Relaxed structures from a DFT study of an In vacancy near the interface of pseudomorphic In0.5Ga0.5As on InP(001)

They can include metastable forms and reference structures, such as a clean host or a free molecule. Learned potentials proposed many of the starting structures, and made any amorphous part.

A periodic cell (As112Ga48In143P80, charge +2, net moment 1 μB), relaxed in HSE06:
383
Lattice="11.8138 11.8138 0 -11.8138 11.8138 0 0 0 35.5036" pbc="T T T"
As -1.539 1.582 0.745
As 1.531 4.348 0.731
As -7.451 7.494 0.741
As -1.541 7.487 0.727
As 4.361 7.482 0.745
As -4.387 10.267 0.722
As 1.52 10.255 0.744
As 7.432 10.258 0.749
As -7.448 13.393 0.729
As -1.55 13.396 0.741
As 4.36 13.396 0.744
As -4.383 16.162 0.745
As 1.522 16.17 0.743
As 7.436 16.17 0.743
As -1.544 19.301 0.75
As 1.53 22.075 0.745
In -0.007 0.011 2.184
Ga -2.96 2.966 2.23
Ga 2.948 2.962 2.222
In -5.915 5.923 2.178
In -0.007 5.918 2.168
In 5.898 5.916 2.184
Ga -8.868 8.873 2.232
Ga -2.964 8.875 2.211
Ga 2.943 8.869 2.23
Ga 8.851 8.871 2.236
In -5.916 11.826 2.174
In -0.014 11.826 2.179
In 5.895 11.827 2.183
Ga -2.964 14.777 2.233
Ga 2.942 14.78 2.23
In -0.009 17.732 2.188
As -1.599 4.464 3.666
As 4.303 4.457 3.67
As -4.312 7.374 3.664
As 1.589 7.365 3.668
As -7.507 10.37 3.67
As -1.608 10.366 3.664
As 4.302 10.366 3.671
As 10.212 10.367 3.674
As -10.218 13.276 3.67
As -4.317 13.273 3.671
As 1.589 13.275 3.669
As 7.499 13.276 3.671
As -1.604 16.273 3.675
As 4.305 16.277 3.668
As -4.316 19.18 3.675
As 1.593 19.183 3.674
In -0.003 2.961 5.116
In -5.909 8.868 5.118
In -0.009 8.866 5.114
In 5.9 8.866 5.12
In -5.913 14.772 5.12
In -0.006 14.771 5.122
In 5.902 14.776 5.118
In -0.004 20.68 5.123
Ga -2.957 5.916 5.155
Ga 2.947 5.91 5.159
Ga -8.863 11.82 5.162
Ga -2.96 11.817 5.16
Ga 2.946 11.819 5.16
Ga 8.855 11.82 5.162
Ga -2.959 17.724 5.165
Ga 2.95 17.727 5.162
As -4.323 4.427 6.606
As 1.582 4.424 6.61
As -1.586 7.395 6.608
As 4.319 7.391 6.608
As -10.228 10.332 6.611
As -4.324 10.33 6.612
As 1.579 10.33 6.607
As 7.489 10.331 6.609
As -7.492 13.299 6.612
As -1.587 13.297 6.61
As 4.321 13.301 6.607
As 10.23 13.302 6.607
As -4.325 16.235 6.612
As 1.584 16.237 6.61
As -1.585 19.206 6.611
As 4.324 19.208 6.609
In -0.001 0.002 8.076
Ga -2.954 2.955 8.076
Ga 2.952 2.953 8.079
In -5.906 5.909 8.079
In -0.002 5.908 8.076
In 5.903 5.906 8.078
Ga -8.858 8.86 8.08
Ga -2.954 8.859 8.081
Ga 2.95 8.859 8.077
Ga 8.859 8.86 8.078
In -5.908 11.813 8.08
In -0.003 11.812 8.08
In 5.905 11.815 8.076
Ga -2.955 14.764 8.081
Ga 2.953 14.766 8.079
In 0 17.72 8.079
As -1.589 4.428 9.548
As 1.592 7.379 9.549
As 4.316 10.333 9.546
As 10.225 10.334 9.546
As 1.594 13.285 9.549
As 7.501 13.288 9.546
As -1.588 16.238 9.55
As 4.32 16.24 9.549
As -4.314 19.192 9.547
As 1.596 19.192 9.55
As 4.316 4.426 9.55
As -4.311 7.379 9.553
As -7.494 10.333 9.553
As -1.589 10.331 9.554
As -10.22 13.287 9.55
As -4.313 13.283 9.554
In 0.002 2.95 11.015
Ga -2.949 5.9 11.019
Ga 2.954 5.9 11.016
In -5.901 8.856 11.02
In 0.002 8.851 11.02
In 5.908 8.855 11.012
Ga -8.858 11.809 11.017
Ga -2.951 11.804 11.022
Ga 2.957 11.807 11.016
Ga 8.863 11.809 11.012
In -5.907 14.76 11.017
In 0.004 14.76 11.017
In 5.912 14.763 11.015
Ga -2.952 17.714 11.013
Ga 2.959 17.714 11.017
In 0.004 20.67 11.012
As -4.314 4.426 12.492
As 1.588 4.428 12.492
As -1.577 7.363 12.497
As 4.327 7.368 12.486
As -10.224 10.335 12.488
As -4.315 10.332 12.501
As 1.591 10.333 12.49
As 7.497 10.335 12.484
As -7.488 13.275 12.493
As -1.577 13.272 12.492
As 4.332 13.273 12.487
As 10.235 13.275 12.486
As -4.318 16.242 12.487
As 1.594 16.238 12.491
As -1.578 19.181 12.484
As 4.331 19.18 12.491
Ga -2.944 8.843 13.946
Ga 2.962 8.848 13.935
Ga -8.853 8.851 13.932
Ga -8.859 14.757 13.939
Ga -2.951 14.755 13.931
Ga 2.966 14.752 13.935
Ga 8.869 14.753 13.937
Ga -2.946 20.664 13.927
In -5.896 5.896 13.977
In 0.006 5.89 13.985
In -5.906 11.803 13.98
In 0.008 11.799 13.978
In 5.917 11.803 13.973
In -5.905 17.709 13.97
In 0.007 17.71 13.969
In 0.006 23.619 13.971
As -1.586 4.382 15.439
As 4.315 4.399 15.429
As -4.298 7.383 15.44
As 1.607 7.394 15.431
As -7.502 10.301 15.434
As -1.581 10.297 15.437
As 4.324 10.299 15.427
As 10.225 10.301 15.422
As -10.215 13.299 15.433
As -4.304 13.303 15.43
As 1.616 13.29 15.429
As 7.518 13.294 15.431
As -1.588 16.206 15.421
As 4.329 16.2 15.429
As -4.302 19.206 15.42
As 1.61 19.203 15.422
In 0.003 2.925 16.936
Ga -2.939 5.879 16.88
Ga 2.956 5.891 16.871
In -5.898 8.847 16.915
In 0.021 8.846 16.931
In 5.923 8.846 16.911
Ga -8.86 11.802 16.872
Ga -2.951 11.794 16.862
Ga 2.973 11.792 16.875
Ga 8.874 11.795 16.869
In 0.013 14.748 16.899
In 5.926 14.748 16.922
In -5.907 14.754 16.915
Ga -2.949 17.703 16.85
Ga 2.973 17.705 16.857
In 0.016 20.663 16.899
As -1.508 13.169 18.341
As 1.565 16.3 18.338
As -1.522 19.087 18.335
As -4.343 4.476 18.377
As 1.536 4.509 18.363
As -1.527 7.28 18.359
As 4.378 7.292 18.357
As -10.28 10.409 18.366
As -4.371 10.42 18.359
As 1.573 10.402 18.377
As 7.458 10.408 18.362
As -7.442 13.19 18.36
As 4.403 13.168 18.365
As 10.289 13.154 18.386
As -4.364 16.327 18.357
As 4.39 19.08 18.356
In -5.875 5.886 19.947
In -8.834 8.854 19.895
In -2.948 8.851 19.903
In -2.957 14.715 19.866
In 2.983 14.742 19.902
In -8.867 14.75 19.91
In -5.923 17.702 19.943
In 0.032 17.706 19.899
In -2.916 20.659 19.888
In 0.003 5.897 19.96
In 2.994 8.848 19.953
In -5.91 11.805 19.957
In 0.019 11.786 19.953
In 5.935 11.789 19.975
In 8.876 14.714 19.951
In 0.002 23.577 19.998
P 1.462 1.483 21.425
P -1.468 4.398 21.421
P -4.429 7.399 21.407
P 1.473 7.4 21.419
P 7.39 7.422 21.416
P -7.382 10.308 21.421
P -1.467 10.308 21.405
P -4.437 13.311 21.416
P 1.505 13.278 21.401
P -7.384 16.218 21.418
P -1.404 16.165 21.362
P 4.486 16.179 21.397
P 1.513 19.151 21.388
P 4.512 10.287 21.475
P 7.417 13.223 21.481
P -1.458 22.029 21.492
In -3.115 17.475 22.622
In 3.026 17.689 22.837
In 0.001 2.952 22.911
In -2.949 5.907 22.865
In 2.939 5.897 22.868
In -5.894 8.855 22.897
In -0.004 8.856 22.904
In -8.87 11.804 22.867
In -2.954 11.797 22.854
In 2.977 11.79 22.876
In -5.933 14.747 22.9
In 0.028 14.703 22.897
In 5.943 14.737 22.913
In 0.09 20.576 22.915
In 5.962 8.83 23.006
In 8.902 11.729 22.959
P -1.481 13.269 24.348
P 1.531 16.213 24.297
P -4.424 4.442 24.358
P 1.474 4.439 24.37
P -1.486 7.379 24.358
P 4.396 7.388 24.373
P -4.423 10.343 24.355
P 1.475 10.348 24.355
P -7.401 13.275 24.372
P 4.457 13.254 24.363
P 10.318 13.293 24.377
P -4.424 16.258 24.38
P 4.434 19.187 24.351
P 1.461 22.128 24.381
P 7.49 10.234 24.621
In -2.964 2.979 25.845
In 2.945 2.961 25.835
In -5.899 5.914 25.833
In -0.011 5.916 25.836
In 5.942 6.001 25.814
In -8.822 8.873 25.826
In -2.953 8.863 25.831
In 2.921 8.876 25.848
In -5.892 11.817 25.829
In -0.003 11.809 25.836
In 11.739 11.767 25.815
In 2.983 14.744 25.84
In -2.93 14.753 25.821
In 0.134 17.69 25.787
P 8.833 8.894 25.854
In 5.893 11.827 25.918
P 7.476 7.658 27.191
P 10.07 10.244 27.195
P -1.482 16.334 27.216
P 1.429 1.446 27.281
P -1.482 4.443 27.309
P 4.465 4.48 27.277
P -4.434 7.393 27.302
P 1.46 7.391 27.309
P -1.483 10.345 27.302
P -7.374 10.354 27.303
P 4.37 10.373 27.326
P -4.427 13.312 27.293
P 1.45 13.321 27.293
P 7.35 13.348 27.324
P 4.411 16.271 27.296
P 1.454 19.245 27.272
In -0.018 14.824 28.747
In -2.936 17.828 28.706
In -0.099 20.671 28.719
In -0.011 2.955 28.769
In -2.961 5.922 28.784
In 2.953 5.921 28.768
In -5.903 8.872 28.777
In -0.014 8.872 28.785
In 5.881 8.956 28.792
In -8.875 11.824 28.762
In -2.956 11.828 28.773
In 8.77 11.84 28.794
In 2.905 11.858 28.806
In -5.907 14.794 28.76
In 5.871 14.814 28.805
In 2.933 17.741 28.776
P 1.48 4.428 30.226
P -7.41 7.415 30.232
P 4.434 7.415 30.218
P -4.43 10.349 30.241
P -7.399 13.319 30.218
P -1.494 13.344 30.215
P 10.311 13.291 30.22
P -4.418 16.32 30.167
P 1.456 16.27 30.237
P 1.411 22.151 30.175
P -4.44 4.45 30.255
P -1.492 7.403 30.25
P 1.456 10.35 30.254
P 7.354 10.366 30.294
P 4.397 13.329 30.258
P -1.509 19.236 30.258
In 2.948 2.965 31.73
In -5.929 5.933 31.708
In -0.003 5.913 31.694
In 5.907 5.934 31.688
In -2.963 8.878 31.741
In 2.948 8.88 31.73
In -5.92 11.836 31.688
In 11.793 11.822 31.693
In -0.022 11.852 31.698
In 5.867 11.855 31.741
In -2.967 14.825 31.699
In 8.845 14.774 31.732
In -0.016 17.744 31.712
In 2.905 20.696 31.703
In 8.837 8.888 31.77
In 2.926 14.798 31.75
P 1.46 1.464 33.173
P -1.478 4.457 33.177
P 4.436 4.469 33.17
P -4.451 7.384 33.188
P 1.469 7.375 33.177
P 7.361 7.377 33.2
P -7.41 10.375 33.157
P -1.484 10.385 33.183
P 4.412 10.373 33.203
P 10.332 10.38 33.2
P -4.443 13.31 33.155
P 1.45 13.294 33.194
P 7.366 13.295 33.204
P -1.492 16.289 33.187
P 4.417 16.29 33.194
P 1.454 19.203 33.188
In -0.009 2.962 34.639
In -5.933 8.884 34.63
In -0.006 8.879 34.632
In -5.913 14.785 34.636
In -0.021 14.79 34.65
In -2.964 5.918 34.682
In 2.95 5.92 34.683
In 5.89 8.878 34.658
In -8.873 11.826 34.684
In -2.971 11.846 34.675
In 2.929 11.833 34.701
In 8.846 11.833 34.705
In 5.89 14.793 34.654
In -2.968 17.737 34.705
In 2.937 17.745 34.697
In -0.013 20.692 34.658

A periodic cell (As112Ga48In143P80, charge +1), relaxed in HSE06:
383
Lattice="11.8138 11.8138 0 -11.8138 11.8138 0 0 0 35.5036" pbc="T T T"
As 1.509 4.311 0.733
As -1.55 7.447 0.719
As -7.455 7.456 0.729
As 4.356 7.452 0.737
As -4.391 10.224 0.727
As 1.532 10.228 0.725
As 7.429 10.224 0.737
As -7.465 13.355 0.734
As -1.541 13.369 0.732
As 4.369 13.358 0.724
As 10.255 13.35 0.727
As -4.384 16.134 0.74
As 1.529 16.14 0.732
As 7.422 16.107 0.711
As -1.548 19.27 0.741
As 1.511 22.035 0.731
Ga 2.937 2.935 2.221
In -0.015 5.891 2.17
Ga -2.965 8.837 2.209
Ga 2.944 8.846 2.222
In -5.918 11.797 2.171
In -0.001 11.799 2.165
In 5.899 11.798 2.175
Ga 8.846 14.745 2.215
Ga -2.959 14.753 2.224
Ga 2.952 14.75 2.214
In -5.917 17.707 2.178
In -0.005 17.706 2.175
In 5.899 17.691 2.154
Ga -2.965 20.66 2.228
Ga 2.94 20.656 2.218
In -0.015 23.61 2.172
As -1.611 4.436 3.66
As 4.297 4.437 3.664
As -4.321 7.338 3.652
As 1.586 7.346 3.662
As -7.516 10.344 3.662
As -1.606 10.344 3.651
As 4.301 10.347 3.666
As 10.207 10.347 3.671
As -10.231 13.251 3.665
As -4.319 13.254 3.662
As 1.593 13.255 3.66
As 7.495 13.253 3.668
As -1.603 16.255 3.667
As 4.304 16.252 3.661
As -4.32 19.161 3.671
As 1.589 19.162 3.668
In -0.009 2.945 5.115
In -5.911 8.846 5.107
In -0.007 8.853 5.11
In 5.901 8.854 5.12
Ga -2.957 11.801 5.149
In -5.913 14.758 5.114
In -0.001 14.758 5.114
In 5.903 14.759 5.117
In -0.004 20.666 5.12
Ga -2.961 5.895 5.152
Ga 2.945 5.898 5.155
Ga -8.867 11.803 5.156
Ga 2.949 11.806 5.156
Ga 8.854 11.806 5.162
Ga -2.957 17.712 5.16
Ga 2.951 17.71 5.156
As -4.328 4.417 6.608
As 1.576 4.416 6.606
As -1.591 7.384 6.601
As 4.315 7.385 6.606
As -10.233 10.323 6.61
As -4.328 10.319 6.599
As 1.577 10.323 6.603
As 7.485 10.325 6.611
As -7.497 13.29 6.605
As -1.588 13.29 6.601
As 4.318 13.293 6.607
As 10.224 13.294 6.611
As -4.328 16.229 6.606
As 1.582 16.23 6.606
As -1.588 19.199 6.61
As 4.32 19.198 6.606
In 0.001 0.001 8.081
Ga -2.955 2.955 8.083
Ga 2.952 2.952 8.077
In -5.906 5.907 8.081
In -0.004 5.907 8.077
In 5.906 5.906 8.077
Ga -8.858 8.858 8.081
Ga -2.955 8.858 8.075
Ga 2.95 8.86 8.078
Ga 8.86 8.86 8.081
In -5.906 11.809 8.074
In -0.001 11.813 8.076
In 5.906 11.816 8.082
Ga -2.953 14.763 8.076
Ga 2.954 14.766 8.08
In 0.003 17.719 8.079
As 4.314 4.431 9.548
As 1.587 7.386 9.55
As -1.593 10.338 9.546
As 4.312 10.34 9.549
As -4.315 13.288 9.547
As 1.59 13.292 9.548
As -1.591 16.243 9.546
As -4.317 19.198 9.548
As -1.594 4.436 9.554
As -4.315 7.387 9.551
As -7.495 10.337 9.552
As 10.222 10.34 9.551
As -10.222 13.293 9.552
As 7.496 13.295 9.554
As 4.316 16.246 9.551
As 1.594 19.198 9.552
In 0.005 2.963 11.022
Ga -2.951 5.918 11.027
Ga 2.955 5.914 11.018
In -5.899 8.867 11.026
In 0.001 8.869 11.022
In 5.91 8.868 11.017
Ga -8.853 11.82 11.021
Ga -2.948 11.818 11.02
Ga 2.954 11.821 11.02
Ga 8.864 11.822 11.021
In -5.902 14.772 11.016
In 0.005 14.773 11.02
In 5.909 14.778 11.027
Ga -2.949 17.725 11.016
Ga 2.959 17.725 11.024
In 0.006 20.682 11.02
As -4.322 4.452 12.501
As 1.588 4.45 12.495
As -1.583 7.393 12.5
As 4.325 7.387 12.489
As -10.223 10.354 12.493
As -4.312 10.353 12.499
As 1.585 10.357 12.494
As 7.493 10.354 12.49
As -7.483 13.293 12.493
As -1.578 13.29 12.492
As 4.322 13.294 12.495
As 10.234 13.294 12.493
As -4.318 16.259 12.488
As 1.589 16.257 12.494
As -1.579 19.197 12.488
As 4.33 19.197 12.497
Ga -2.946 2.97 13.944
Ga 2.966 2.971 13.942
Ga -8.849 8.873 13.943
Ga 2.96 8.876 13.94
Ga 8.869 8.873 13.935
Ga -2.944 14.781 13.938
In 0.013 0.018 13.982
In -5.9 5.924 14.001
In 0.009 5.927 13.985
In 5.916 5.922 13.975
Ga -2.942 8.88 13.962
In -5.892 11.831 13.984
In 0.008 11.83 13.99
In 5.912 11.828 13.981
Ga 2.957 14.778 13.951
In 0.008 17.734 13.98
As -1.589 4.429 15.434
As 4.323 4.43 15.433
As 1.606 7.429 15.436
As -7.488 10.331 15.432
As 4.314 10.332 15.433
As 10.226 10.33 15.426
As -10.203 13.333 15.433
As -4.296 13.334 15.436
As 1.601 13.328 15.449
As 7.508 13.33 15.431
As -1.588 16.235 15.431
As 4.312 16.234 15.447
As -4.301 19.236 15.426
As 1.607 19.233 15.431
As -4.303 7.429 15.454
As -1.584 10.342 15.457
In 0.02 2.986 16.92
Ga -2.94 5.924 16.889
Ga 2.97 5.935 16.876
In -5.898 8.893 16.947
In 0.025 8.888 16.942
In 5.918 8.88 16.916
Ga -8.834 11.839 16.871
Ga 2.964 11.828 16.889
Ga 8.873 11.834 16.866
Ga -2.94 11.852 16.898
In -5.887 14.797 16.925
In 0.003 14.789 16.938
In 5.915 14.779 16.933
Ga -2.942 17.74 16.869
Ga 2.954 17.739 16.888
In 0.015 20.696 16.916
As -10.252 10.447 18.347
As 10.291 13.23 18.345
As -4.363 4.532 18.372
As 1.557 4.552 18.364
As -1.517 7.318 18.369
As 4.387 7.325 18.368
As 1.565 10.446 18.398
As -4.365 10.475 18.383
As 7.452 10.452 18.353
As -7.42 13.233 18.364
As 4.383 13.21 18.38
As -1.536 13.251 18.403
As -4.353 16.365 18.369
As 1.53 16.36 18.384
As -1.52 19.126 18.352
As 4.377 19.124 18.373
In 0.046 0.053 19.923
In -2.935 2.965 19.923
In 2.994 3.001 19.92
In -8.847 8.891 19.924
In -2.946 8.886 19.915
In 8.882 8.889 19.895
In 2.955 14.782 19.923
In -5.903 5.916 19.971
In 0.035 5.946 19.969
In 5.928 5.943 19.964
In 3.002 8.886 19.963
In 0.008 11.84 19.974
In 5.927 11.822 19.976
In -5.876 11.89 19.993
In -2.945 14.837 19.974
In -0.009 17.753 19.985
P 1.504 1.54 21.401
P -1.452 4.442 21.401
P -4.426 7.42 21.409
P 1.508 7.43 21.447
P 7.405 7.446 21.417
P -7.345 10.35 21.405
P -1.474 10.345 21.42
P 1.474 13.339 21.439
P 7.403 13.306 21.436
P 4.44 16.227 21.43
P -7.345 16.274 21.438
P 1.473 19.246 21.434
P -1.427 22.173 21.36
P 4.509 10.326 21.49
P -4.439 13.41 21.488
P -1.493 16.325 21.51
In -8.796 11.88 22.842
In 0.043 3.014 22.879
In -2.944 5.923 22.861
In 3.012 5.951 22.917
In -5.889 8.881 22.896
In -0.006 8.878 22.902
In -2.955 11.848 22.873
In 2.963 11.826 22.881
In 8.953 11.839 22.851
In -0.009 14.8 22.92
In 5.918 14.764 22.913
In 2.957 17.734 22.875
In 0.043 20.78 22.881
In 5.985 8.844 22.99
In -5.873 14.916 23.017
In -3.001 17.823 22.985
P -1.444 1.531 24.329
P -4.416 4.447 24.349
P -7.369 7.386 24.347
P -10.256 10.393 24.329
P 1.506 4.474 24.365
P -1.479 7.387 24.358
P 4.489 7.397 24.45
P -4.418 10.362 24.358
P 1.46 10.372 24.354
P 4.475 13.245 24.379
P -7.356 13.337 24.373
P -1.502 13.327 24.375
P 1.452 16.3 24.381
P 7.667 10.252 24.461
P -1.551 19.476 24.453
P -4.482 16.473 24.574
In 0.033 0.031 25.741
In -2.945 2.968 25.815
In 2.954 2.974 25.834
In -5.894 5.914 25.822
In 0.002 5.922 25.834
In -8.82 8.884 25.806
In -2.953 8.868 25.824
In 2.93 8.886 25.808
In -5.899 11.828 25.827
In -0.025 11.83 25.829
In -3.006 14.804 25.819
In 2.961 14.765 25.821
In -0.03 17.82 25.84
P -2.891 20.72 25.791
In 5.965 11.739 25.858
In 5.952 6.224 26.253
P -1.557 22.059 27.026
P 1.461 1.466 27.288
P -1.477 4.432 27.294
P 4.409 4.443 27.33
P -4.427 7.386 27.297
P 1.483 7.38 27.304
P -7.371 10.348 27.301
P -1.479 10.338 27.302
P 4.484 10.251 27.294
P -4.433 13.299 27.31
P 1.5 13.266 27.288
P 7.397 13.283 27.276
P -1.464 16.25 27.273
P 4.443 16.239 27.284
P 1.516 19.211 27.28
In 5.941 8.434 28.46
In 8.79 11.683 28.686
In 2.991 11.757 28.749
In -0.053 20.645 28.656
In -0.048 2.907 28.757
In 2.889 5.847 28.812
In -2.958 5.9 28.769
In -0.005 8.845 28.764
In -5.902 8.858 28.767
In -8.886 11.796 28.759
In -2.959 11.807 28.772
In -5.968 14.73 28.756
In 0.034 14.739 28.766
In 5.908 14.748 28.754
In 2.971 17.706 28.764
In -2.814 17.478 28.988
P 7.311 10.101 30.039
P 4.393 7.342 30.222
P -1.491 7.381 30.241
P -4.429 10.325 30.244
P 1.484 10.315 30.226
P 10.275 13.186 30.161
P -1.48 13.296 30.233
P 4.437 13.26 30.214
P 1.495 16.223 30.23
P 7.384 16.216 30.226
P -1.495 19.214 30.218
P 4.425 19.197 30.231
P 1.407 22.111 30.174
P 1.412 4.364 30.257
P -7.424 13.266 30.251
P -4.5 16.177 30.286
In 5.912 11.678 31.577
In 2.915 2.923 31.739
In -0.038 5.878 31.704
In 5.844 5.903 31.723
In -2.959 8.849 31.733
In 2.944 8.829 31.713
In 8.793 8.846 31.703
In -5.928 11.789 31.696
In 0.005 11.798 31.685
In 11.774 11.778 31.672
In 2.968 14.731 31.72
In 8.836 14.693 31.685
In 0.01 17.695 31.692
In 5.906 17.702 31.687
In 2.912 20.658 31.688
In -2.956 14.719 31.762
P 7.349 13.173 33.111
P -1.511 4.392 33.16
P 4.403 4.414 33.197
P -4.445 7.346 33.179
P 1.455 7.333 33.175
P -7.417 10.331 33.163
P -1.472 10.348 33.179
P 4.436 10.32 33.159
P 10.305 10.317 33.157
P -10.383 13.226 33.174
P -4.459 13.24 33.197
P 1.472 13.253 33.177
P 4.436 16.239 33.171
P -1.48 16.254 33.178
P -4.454 19.148 33.185
P 1.458 19.164 33.175
In -0.027 2.924 34.631
In -5.931 8.841 34.622
In -0.007 8.838 34.632
In 5.892 8.837 34.642
In 0 14.75 34.634
In 5.907 14.703 34.592
In -0.029 20.653 34.63
In -2.972 5.868 34.671
In 2.927 5.885 34.691
In -8.886 11.787 34.679
In -2.957 11.79 34.69
In 2.96 11.787 34.667
In 8.837 11.782 34.668
In -5.926 14.746 34.651
In -2.966 17.703 34.691
In 2.95 17.697 34.673
